DFT results

At the transition-state theory on RPBE with PBEsol's prefactor level, an isolated Mo atom adsorbed at the B-type ledge of Ru(0001) (triangular microfacet geometry) (remark: the same calculation in r2SCAN+rVV10 missed its lab check on barriers; the prefactor is assumed, and may be tenfold off) shows a per-path rate constant for interlayer exchange down the step at 25 °C of 30000 s⁻¹, a per-path rate constant for interlayer exchange down the step at 100 °C of 1.2e+06 s⁻¹, a per-path rate constant for interlayer exchange down the step at 250 °C of 8.5e+07 s⁻¹ and a per-path rate constant for interlayer exchange down the step at 400 °C of 8.9e+08 s⁻¹.